Simulation summary

Compound & Case & Theory & Remark & Result \\
\hline
InGaZnO4 (amorphous, low density, 4.75 g/cm³) & O atom (bonded to 1 In and 2 Ga; 3.79 Å from the defect) at an O vacancy holding two H (charge 0; as two H on metals; the missing O was bonded to 1 In and 3 Zn; nearest metals Zn at 1.9 Å, In at 2.0 Å, Zn at 2.1 Å, Zn at 2.9 Å and Zn at 3.1 Å) & r2SCAN & such values missed their lab check; a learned potential made the glass & ¹⁷O quadrupole coupling constant (C_Q) 4.99 MHz; electric-field-gradient (EFG) asymmetry η 0.49 \\
a-In-Zn-O (cation ratio In:Zn = 1:5) & Zn atom (with a share of the trapped electrons; neighbours O at 2.01, 2.05 and 2.21 Å; nearest metal Zn at 2.68 Å; 2.54 Å from the defect) at interstitial H (charge -1; as a hydroxyl; nearest metals In at 2.3 Å, Zn at 2.4 Å, Zn at 2.5 Å, Zn at 2.5 Å and Zn at 2.6 Å) & HSE06 on r2SCAN geometries & such values missed their lab check; a learned potential made the glass; metals trap two of the electrons, and in HSE06 such forms are almost never as stable as charge +1 & electric quadrupole interaction constant C_Q(⁶⁷Zn) 21.0 MHz; electric-field-gradient (EFG) asymmetry η 0.27 \\
amorphous Ga-Zn oxide (Ga:Zn = 1:5) & Zn atom (neighbours O at 1.95, 1.96, 2.06, 2.12 and 2.31 Å; nearest metal Zn at 2.87 Å), defect-free, quenched sample 2 & r2SCAN ΔSCF & not checked against measurements; a learned potential made the glass & Zn 2p chemical shift in binding energy, referenced to the average of all Zn sites in the defect-free film -0.06 eV \\
the reaction RuCp2* → Ru(cyclo[CCHCHCHCH])(Cp)* + H* on Ru(0001) precovered with 10.1 H per nm² & 1.59 nm² cell & harmonic transition-state theory on optB88-vdW//rev-vdW-DF2 & the same calculation in rev-vdW-DF2 missed its lab check on clean surfaces' barriers; the search may have missed a lower arrangement of the layer; may be too fast, as any rise to the separated fragments isn't counted & lg(k_fwd/s⁻¹) at 200 °C 11.9; lg(k_fwd/s⁻¹) at 300 °C 12.1; lg(k_fwd/s⁻¹) at 400 °C 12.2 \\
parallel bilayer of ZrSe2 midway between AbC AbC and AbC BcA stacking & stacking listed bottom to top, anions in uppercase & LDA & not checked against measurements; rough, as the gap is nearly or fully closed & stacking energy relative to AbC AbC 45.01 meV per unit cell; distance from the top atomic plane of the lower layer to the bottom atomic plane of the upper layer 3.005 angstrom \\
gas-phase reaction [HfCl4]2 → 2 HfCl4 & - & CCSD(T)//PBE0-D3(BJ) & not checked against measurements & reaction enthalpy for dissociation at 298 K 37.5 kJ mol⁻¹ \\
hydroxylated m-ZrO2(-111), bridging OH coverage 4.5 nm⁻² & reaction O-[C3H9Si]* + Hf(NMe2)4 → O-Hf(NMe2)3* + [C3H9Si]NMe2 (Hf(NMe2)4 = tetrakis(dimethylamido)hafnium) at a full inhibitor layer of (dimethylamino)trimethylsilane (bound by SiMe3(NMe2) + H* → SiC3H9* + C2H7N; 3.0 per nm²), 10 Pa gas pressure, 1.33 nm² cell & transition-state theory on rev-vdW-DF2//r2SCAN+rVV10 & not checked against measurements; from a constrained structure, not a true saddle; the final products' energy is unknown; with estimated vibrations & log10(r_net / s⁻¹) per site at 150 °C, competing reactions neglected -54.3; log10(r_net / s⁻¹) per site at 250 °C, competing reactions neglected -45.5; log10(r_net / s⁻¹) per site at 350 °C, competing reactions neglected -39.5 \\
W(CO)6 adsorbed on TiN(111) with O occupying all sites of the next N layer & molecularly adsorbed at 1.08 per nm² & vdW-DF2 & not checked against measurements; an idealized termination & electronic adsorption energy ΔE_ads, exothermic negative -0.42 eV \\
SiF2CH3 adsorbate on NiSi2(111), Si-terminated & - & RPBE//rev-vdW-DF2 & the same calculation in rev-vdW-DF2 missed its lab check & E_f (vs. CH4(g), SiH4(g), HF(g), H2(g)) -2.18 eV \\
reactant-side complex (gas-phase protolysis, WOF4 + CH3OH → WO(CH3O)F3 + HF) & multiplicity: singlet & r2SCAN-D4//ωB97X-D3(BJ) & not checked against measurements & relative enthalpy ΔH at 298 K (isolated reactants taken as zero) -85.2 kJ mol⁻¹ \\
HBr/hydroxylated wz-ZnO(0001) with a bridging OH coverage of 5.6 nm⁻² & coverage 0.92 per nm², reacted: split into Br (on Zn) and H (on O), 1 Br-H bond opened & ωB97M-V//r2SCAN+rVV10 & not checked against measurements; the slab has an unscreened polarization field; other products may be lower & reactive adsorption energy relative to the gas-phase molecule (negative = exothermic) -2.59 eV \\
wet chemical oxidation of the Si-Si bond of SiH2(OH)-SiH2OH (Si cluster model) with aqueous H2O2 & 3 extra explicit H2O, [etchant] = 1 M, multistep oxidation pathway & LC-ωPBE-D3(BJ)/SMD//B3LYP-D4 & this method missed its lab check & relative Gibbs energy of the pre-reactive complex (25 °C, separated reactants as zero) 19.2 kJ mol⁻¹; free-energy difference at 25 °C (first intermediate, an adduct, minus separated reactants) 83.3 kJ mol⁻¹; Gibbs energy ΔG of the 2nd intermediate (addition complex) relative to the infinitely separated reactants at 25 °C 36.9 kJ mol⁻¹; Gibbs energy of the third transition state relative to the separated reactants (2 Si-O bonds form, Si-Si breaks, O-O breaks and 2 H transfers, 25 °C) 110.7 kJ/mol; Gibbs free energy change from the separated reactants to the product complex at 25 °C -548.1 kJ mol⁻¹ \\
SiHFClI → SiHFI + Cl (gas phase) & - & r2SCAN-D4//ωB97X-D3(BJ) & not checked against measurements & bond dissociation energy D_0 4.63 eV \\
Si–C scission (cluster: Si(OH)2F-CH3, model for: low-k OSG, etchant: aq. HF2⁻) & 3 additional explicit H₂O, etchant at 1 mol L⁻¹, alternative pathway (associative) rather than the lowest found & r2SCAN-D4/SMD//B3LYP-D4 & this method missed its lab check & ΔG‡(25 °C, largest rise from reactants or any earlier minimum) 126.1 kJ mol⁻¹ \\
HfF4(100) with a single HfF4 unit added & reaction Hf* + 4 F* + PMe3(g) → HfF4(PMe3)(g) at the added Hf atom (originally bonded to 6 F), 1.52 nm² slab cell & rev-vdW-DF2//r2SCAN+rVV10 & not checked against measurements & overall reaction energy per atom removed 0.54 eV \\
gas-phase reaction [Ti(vinyl)4]2 → 2 Ti(vinyl)4 & - & ωB97M-V//PBE0-D3(BJ) & not checked against measurements & reaction enthalpy for dissociation at 298 K 33.4 kJ mol⁻¹; ΔG (298 K, 1 bar) -47 kJ mol⁻¹; ΔG (500 K, 1 bar) -97 kJ mol⁻¹; ΔG (700 K, 1 bar) -144 kJ mol⁻¹ \\